At the r2SCAN level, the (112) SrPdGe₃ surface [No. 107] shows a surface energy of 0.78 J/m2.